First-principles data

We ran PET-OMat-S (machine-learned potential) on In2Ga3P4As [Cm, No. 8] (remark: without LO-TO splitting) and found that its top zone-centre optical mode is 348 1/cm.
We ran PET-OMat-S (machine-learned potential) on Cu3SbTe4 [I-42m, No. 121] (remark: without LO-TO splitting) and found that its top zone-centre optical mode is 172 1/cm.
We ran DFT (PBEsol) on NaLiBe2P2 [P-3m1] (remark: without LO-TO splitting) and found that its top zone-centre optical mode is 674 1/cm.
We ran MACE-MPA-0 (machine-learned potential) on PdAg4Sn [C2/m, No. 12] (remark: without LO-TO splitting) and found that its top zone-centre optical mode is 147 1/cm.
When Co3PdNi2 [P3m1, No. 156] is calculated with MACE-MPA-0 (machine-learned potential) (remark: without LO-TO splitting), the top zone-centre optical mode is 257 1/cm.
We ran PET-OMAD-S+D3(BJ) (machine-learned potential) on BiSbSTe2 [Cm] (remark: without LO-TO splitting) and found that its top zone-centre optical mode is 211 1/cm.
When FePtPdNi [R3m, No. 160] is calculated with PET-OMat-S (machine-learned potential) (remark: without LO-TO splitting), the top zone-centre optical mode is 252 1/cm.
We ran DFT (PBEsol) on Tl2PdHgCl6 [C2/m, No. 12] (remark: without LO-TO splitting) and found that its top zone-centre optical mode is 350 1/cm.
We ran MACE-MPA-0 (machine-learned potential) on VHfNbC3 [P3m1, No. 156] (remark: without LO-TO splitting) and found that its top zone-centre optical mode is 632 1/cm.
We ran SevenNet-0 (machine-learned potential) on Bi3Se3O [P63/m] (remark: without LO-TO splitting) and found that its top zone-centre optical mode is 303 1/cm.
When Ta2NbP [Cmcm] is calculated with PET-OMAD-S (machine-learned potential) (remark: without LO-TO splitting), the top zone-centre optical mode is 392 1/cm.
We ran DFT (PBEsol) on FeCo4 [P-3m1] (remark: without LO-TO splitting) and found that its top zone-centre optical mode is 296 1/cm.